{"formula": "(10-10) Ti2Rh3Cu surface", "sg": "P-3m1, no. 164", "case": "7.4 Å film", "xc": "SOGGA", "calculated energy gap [eV]": 0.00}
{"formula": "Ga5AlN6", "sg": "C222, no. 21", "case": "neutral N self-interstitial, 24-atom cell", "xc": "PBEsol", "largest host-atom relaxation distance [Å]": 0.548}
{"formula": "wurtzite-derived Zn3MoN4", "case": "substitutional vanadium on the Mo site, 1 in 4", "xc": "r2SCAN", "unit-cell parameter a [Å]": 6.467, "lattice parameter b [Å]": 5.598, "length of lattice vector c [Å]": 5.285, "average distance from the dopant site to its 4 nearest neighbors [Å]": 1.816, "change in average atomic volume [%]": -1.153}
{"formula": "CdO", "sg": "R3m", "xc": "r2SCAN", "unit-cell parameter a [Å]": 3.618, "length of lattice vector c [Å]": 25.87}
{"formula": "InAl5As6", "sg": "R3", "case": "neutral In-on-Al antisite (site 3 of 3), 24-atom cell, from the pure elements", "xc": "MACE-MPA-0+D3(BJ) (machine-learned potential)", "E_form [eV]": 0.63}
{"formula": "Hf2Rh", "sg": "Fd-3m, no. 227", "case": "substitutional Ti on the Hf site (6-fold site), 1 in 16", "xc": "PBEsol", "energy of substitution [eV]": 0.00}
{"formula": "InSnVBr6", "sg": "P312", "xc": "HLE17", "largest single-site spin moment (m_max) [μ_B]": 2.554}
{"formula": "(010) Pb4SnSe2Te3 surface", "sg": "Imm2, no. 44", "case": "6.3 Å film", "xc": "r2SCAN", "specific surface energy [J/m²]": 0.13}
{"formula": "Nb5Ru", "sg": "P4/mmm", "case": "neutral Nb vacancy (site 1 of 3), 24-atom cell", "xc": "LDA", "DOS within ~0.4 eV of EF [states/eV per atom]": 0.876}
{"formula": "Mg2Rh5GaB2", "sg": "P4/mbm, no. 127", "case": "substitutional Pb on the Ga site, 1 in 4", "xc": "r2SCAN+SOC", "energy of substitution [eV]": 2.19}
{"formula": "(100) CaPt2Ga2 surface", "sg": "I4/mmm, no. 139", "case": "6.1 Å film", "xc": "PBEsol", "work function Φ [eV]": 3.91}
{"formula": "Ba3MgTaNbO9", "sg": "P3m1, no. 156", "case": "neutral O vacancy (next to 1 Mg and 1 Ta), 30-atom cell", "xc": "r2SCAN", "average outward displacement of the defect's nearest neighbors [Å]": 0.078, "largest host-atom relaxation distance [Å]": 0.124}
{"formula": "CaIrAl5Ga", "sg": "P4mm, no. 99", "xc": "PBEsol", "formation energy [eV per atom]": -0.46}
{"formula": "LuIrAl", "sg": "P-62m, no. 189", "xc": "WC", "DOS within ~0.4 eV of EF [states/eV per atom]": 0.604}
{"formula": "(11-20) TiNb3C2P2 surface", "sg": "P3m1, no. 156", "case": "8.1 Å film", "xc": "HSE12s", "work function Φ [eV]": 4.05}
{"formula": "Al2Te2BrI", "sg": "P1", "xc": "EV93", "electron effective mass [m0]": 0.42}
{"formula": "Ba6ZnIn3Ge4", "sg": "C2, no. 5", "xc": "HSE06", "calculated energy gap [eV]": 0.00}
{"formula": "Fe3Pt2Ni3", "sg": "Pmmm", "case": "neutral Fe-on-Pt antisite, 32-atom cell, from the pure elements", "xc": "PET-OMat-S (machine-learned potential)", "E_form [eV]": 0.80}
{"formula": "MnZnF4", "sg": "P21/c", "xc": "PBEsol+DMFT", "remark": "not the ground state", "largest lasting magnetic moment of any d shell in the paramagnetic regime [μ_B]": 4.922, "maximum equal-time d-shell moment [μ_B]": 4.929}
{"formula": "KBO2 (potassium metaborate)", "sg": "R-3c, no. 167", "case": "neutral B vacancy, 48-atom cell, from the pure elements", "xc": "LDA", "remark": "doubtful: it includes the strain energy of another functional's geometry", "E_form [eV]": 8.84}
{"formula": "Zr2TaNbTe8", "sg": "P-3m1, no. 164", "case": "substitutional Se on the Te site (site 1 of 4), 1 in 24", "xc": "r2SCAN+D3(BJ)", "DOS within ~0.4 eV of EF [states/eV per atom]": 0.471}
{"formula": "(001) Pd4Ag5 surface", "sg": "I4/mmm, no. 139", "case": "6.0 Å film", "xc": "PBEsol", "specific surface energy [J/m²]": 1.51}
{"formula": "orthorhombic copper metagermanate", "sg": "Pmma, no. 51", "case": "substitutional C on the Ge site, 1 in 6", "xc": "LDA+U", "remark": "not the ground state", "total spin moment per cell [μ_B]": 6, "largest single-site spin moment (m_max) [μ_B]": 0.690}
{"formula": "stannite Cu2HgGeS4", "sg": "I-42m, no. 121", "case": "substitutional Ti on the Hg site, 1 in 5", "xc": "MACE-MPA-0 (machine-learned potential)", "energy of substitution [eV]": -2.10}